DFT results

1. hydroxylated anatase TiO2(001), with 4.7 terminal OH per nm², surface Ti atom (bonded to 5 O, and to F of the adsorbate; 1.6 Å below the adsorbate-free surface's top heavy atom) beside intact adsorbed XeF2, coverage 0.78 per nm²: HSE06 ΔSCF on r2SCAN+rVV10 geometries (remark: its lab check passed, but had no case like this; the real surface's full reconstruction is left out; at best metastable, as a reacted form is lower; less sure for a transition metal in a compound) core-level Ti 2p3/2 binding-energy shift (relative to the substrate's own line) -0.14 eV
2. TiN(111) with a full NH adlayer extending the nitrogen sublattice, Ti atom (in Cl2Ti; bonded to 2 Cl, and to 3 N of the surface) of the adsorbed product of the step N-TiCl3* + H → N-TiCl2* + HCl (earlier: TiCl4 binds at N-H and loses Cl as HCl), surface coverage 1.08 nm⁻²: PBEsol ΔSCF on r2SCAN+rVV10 geometries (remark: not checked against measurements; an idealized termination; the product may have lower forms; less sure for a transition metal in a compound) core-level Ti 2p3/2 binding-energy shift (relative to Ti bonded to 4 Cl in gaseous TiCl4, after adding the adsorbate-free surface's work function) -6.75 eV
3. clean (001)-oriented C54 TiSi2 surface, surface Ti atom (bonded to 8 Si, and to Cl and Sn of the adsorbate; level with the adsorbate-free surface's top heavy atom; one of 2 alike) beside reacted SnCl4 (split into Cl2Sn (on Si and Ti) and 2 × Cl (on Ti)), surface coverage 0.64 nm⁻²: r2SCAN ΔSCF on r2SCAN+rVV10 geometries (remark: its lab check passed, but had no case like this; the thin slab distorts; the surface is metastable, as it has a lower form; other products may be lower) core-level Ti 2p3/2 binding-energy shift (relative to the substrate's own line) 0.80 eV, initial-state part of the Ti 2p3/2 shift (relative to the substrate's own line) 1.15 eV, final-state (screening) part of the Ti 2p3/2 shift (relative to the substrate's own line) -0.35 eV